Ba₂HfPbO₆ (space group #123) / PBE / volume: 15.6 Å3/atom
SnGeSiN₄ (space group #6), +3% biaxial strain in the (100) plane / PBE / volume: 13.7 Å3/atom